Calculated properties

crystal; symmetry; case; method; remark; result
V_O near an interface of HfO2/SiO2/Si(110); -; 0.3 Å into amorphous SiO2 from interface 2, the first SiO2/HfO2 interface, site bonded to 1 Hf + 1 Si; DFT-HSE06; "one site in one model; one charge is only metastable; includes a wider rearrangement of the stack; not converged with the cell's size; this method missed its lab check; includes rebonding"; ΔQ (+2/0) 25.6 amu^½ Å
2H-WS2; P63/mmc; Ti on W's site, net spin 0 μB at charge 0 and 1 μB at charge -1; DFT-r2SCAN; -; "ΔQ (0/-1) 0.27 amu^½ Å; max. atomic displacement, 0/-1 0.01 Å"
antiferrodistortive strontium titanium oxide; -; cadmium substitutional on titanium, total spin moment of 1 μB in the -1 charge state and 0 μB in the -2 charge state; DD-r2SCAN; "one charge is never the lowest (negative U); depends on the cell's size; may include a distortion of the host itself"; "ΔQ (-1/-2) 4.51 amu^½ Å; max. atomic displacement, -1/-2 0.30 Å"
cubic yttrium(III) oxide; Ia-3, No. 206; manganese substitutional on yttrium, Y site, CN = 6 (O), d_avg = 2.28 Å, M = 3 μB (q = +1), 4 μB (q = 0); DD-r2SCAN; -; "ΔQ (+1/0) 2.99 amu^½ Å; max. atomic displacement, +1/0 0.40 Å"